DFT results

Crystal & Case & Functional & Remark & Thermochemical threshold energy at 0 K [eV] \\
\hline
electron-induced heterolytic cleavage GeH3(CF3) → GeH2(CF3)⁺ + H⁻ in the gas phase & - & ωB97M-V//ωB97X-D3(BJ) & not checked against measurements & 11.18 \\
the gas-phase dissociative electron attachment e⁻ + NbBr5 → NbBr4 + Br⁻ & - & B2GP-PLYP-D3(BJ)//ωB97X-D3(BJ) & not checked against measurements & -0.84 \\
dissociative electron attachment to gas-phase C2F5 yielding F⁻ and CF3CF & parent molecule: pentafluoroethyl radical & B2GP-PLYP-D3(BJ)//ωB97X-D3(BJ) & not checked against measurements & 1.47 \\
dissociative electron attachment to gas-phase MoCl3Br yielding Br⁻ and MoCl3 & - & CCSD(T)//ωB97X-D3(BJ) & not checked against measurements; some of this molecule's thresholds have a large triples correction & -0.52 \\
the gas-phase ion-pair formation e⁻ + CH2tBu → Me2C=CH2⁺ + CH3⁻ + e⁻ & parent molecule: neopentyl radical & B2GP-PLYP-D3(BJ)//ωB97X-D3(BJ) & not checked against measurements & 9.81 \\
the gas-phase dissociative electron attachment e⁻ + GeMeEt → GeEt⁻ + CH3 & - & r2SCAN-D4//ωB97X-D3(BJ) & not checked against measurements & 1.51 \\
electron-impact ion-pair formation from gas-phase TeH(CF3) producing TeH⁻ and CF3⁺ & - & PBE0-D3(BJ)//ωB97X-D3(BJ) & not checked against measurements & 9.18 \\
gas-phase ion-pair formation e⁻ + SiMe3(SMe) → SiMe3⁺ + SMe⁻ + e⁻ & - & ωB97M-V//ωB97X-D3(BJ) & not checked against measurements & 8.17 \\
gas-phase DEA channel Ti(NH3) + e⁻ → Ti⁻ + NH3 & - & CCSD(T)//ωB97X-D3(BJ) & not checked against measurements & 0.73 \\
appearance of F⁺ from gaseous WOF2 under electron impact (co-products: WOF + 2 e⁻) & - & PBE0-D3(BJ)//ωB97X-D3(BJ) & not checked against measurements & 23.31 \\
gas-phase dissociative electron attachment e⁻ + ZrCl2(OMe) → ZrCl2 + OCH3⁻ & - & ωB97M-V//ωB97X-D3(BJ) & not checked against measurements & 3.77 \\
appearance of Br⁺ from gaseous TaClBr4 under electron impact (co-products: TaClBr3 + 2 e⁻) & - & ωB97M-V//ωB97X-D3(BJ) & not checked against measurements; far from the other functionals & 14.36 \\
dissociative ionization of gaseous Mo(CO)2(N2) by electron impact to give Mo(CO)(N2) + CO⁺ + 2 e⁻ & - & ωB97M-V//ωB97X-D3(BJ) & not checked against measurements; a ground state's spin is unsure & 16.27 \\
dissociative ionization of gaseous AsH2(NH2) by electron impact to give AsH2 + NH2⁺ + 2 e⁻ & - & CCSD(T)//ωB97X-D3(BJ) & not checked against measurements & 13.81 \\
dissociative electron ionisation of an isolated C2F5Cl molecule into CF3CFCl⁺, atomic fluorine and 2 outgoing electrons & parent molecule: chloropentafluoroethane & CCSD(T)//ωB97X-D3(BJ) & - & 13.93 \\
gas-phase dissociative electron attachment e⁻ + i-C3F7 → CF3CCF3 + F⁻ & parent molecule: heptafluoroisopropyl radical & B2GP-PLYP-D3(BJ)//ωB97X-D3(BJ) & not checked against measurements & 1.72 \\
gas-phase ion-pair formation e⁻ + SnMe(NMe2)2 → Sn(NMe2)2⁺ + CH3⁻ + e⁻ & - & B2GP-PLYP-D3(BJ)//ωB97X-D3(BJ) & not checked against measurements & 7.94 \\
the gas-phase dissociative ionization e⁻ + WO(NMe2)2 → W(NMe2)2 + O⁺ + 2 e⁻ & - & ωB97M-V//ωB97X-D3(BJ) & not checked against measurements; a ground state's spin is unsure & 21.59 \\
dissociative ionization of gaseous RhO(OH)2 by electron impact to give RhO(OH) + OH⁺ + 2 e⁻ & - & ωB97M-V//ωB97X-D3(BJ) & not checked against measurements & 15.83 \\
gas-phase dissociative ionization e⁻ + Nb(NEt2)3 → Nb(NEt2)2 + NEt2⁺ (rearranged) + 2 e⁻ & - & r2SCAN-D4//ωB97X-D3(BJ) & not checked against measurements & 8.26 \\
gas-phase dissociative ionization e⁻ + Ni(CO)2(PMe3) → Ni(CO)(PMe3) + CO⁺ + 2 e⁻ & - & PBE0-D3(BJ)//ωB97X-D3(BJ) & not checked against measurements & 15.56 \\
the gas-phase dissociative electron attachment e⁻ + SiMeI2 → SiMeI + I⁻ & - & B2GP-PLYP-D3(BJ)//ωB97X-D3(BJ) & not checked against measurements & -0.90 \\
appearance of Cl⁺ from gaseous ZrCl(OH)3 under electron impact (co-products: Zr(OH)3 + 2 e⁻) & - & CCSD(T)//ωB97X-D3(BJ) & not checked against measurements & 18.03 \\
gas-phase dissociative ionization e⁻ + Cu(hfac) → Cu + hfac⁺ (rearranged) + 2 e⁻ & hfac: hexafluoroacetylacetonato & PBE0-D3(BJ)//ωB97X-D3(BJ) & not checked against measurements & 13.65 \\